B1 CdO(001) surface, 16.5 Å film / PBEsol / DOS within ~0.2 eV of EF 0.051 states/eV per atom
Zn2TeSe (space group Cm) / PBEsol / E_f -0.5 eV atom⁻¹
Ga2AlN3 (space group Imm2), neutral oxygen interstitial (O_i), 30-atom cell, from the pure elements / PBE (remark: doubtful: it includes the strain energy of another functional's geometry) / ΔEf 1.9 eV
BN (space group Fmm2), two-dimensional crystal, 1 layer / LDA / E_vac − E_CBM 1.6 eV [expt.: BN (cubic, F-43m): electron affinity -0.3 eV]
ScTeCl, silicon atom occupying a scandium lattice site (SiSc) in a sheet, under +1% of biaxial strain in its plane, 8.33% Si / HSE06 (remark: doubtful) / IP 5.1 eV
ZnCdO2(110) surface (space group P4/mmm), 6.8 Å film / PET-OMAD-S (machine-learned potential) / surface energy σ 0.5 J/m2
Ge2SeTe (space group P2_1/m), two-dimensional crystal, 1 layer / HSE06@PBE / IP 4.4 eV
RhTe2 (space group Pa-3), (001) surface, 6.4 Å film / PBEsol / surface energy σ 0.7 J/m2
InGaAlSb3(010) surface (space group Imm2), 4.4 Å film / LDA (remark: doubtful: it includes the strain energy of another functional's geometry) / surface energy σ 0.6 J/m2
Ge3Si3N8 (space group Pm), aluminum atom occupying a germanium lattice site (AlGe) (site 2 of 3), 1 in 6 / PBEsol (remark: doubtful) / M_tot per cell 0.355 μB / highest spin magnetic moment among all atomic sites 0.102 μB
Mg2AuCd(110) surface (space group Fm-3m), 9.4 Å film / WC (remark: doubtful: it includes the strain energy of another functional's geometry) / surface energy σ 0.7 J/m2
Na2BrF(110) surface (space group P4/mmm), 11.2 Å film / HSE06@PBE / computed energy gap 6.1 eV